Calculated properties

RPBE predicts that a two-dimensional crystal of ZrTi<sub>2</sub>Se<sub>6</sub> (remark: doubtful: the cell and its end members may not have kept one structure) has a mixing energy relative to isostructural TiSe<sub>2</sub> and ZrSe<sub>2</sub> sheets of 14.87 meV per atom.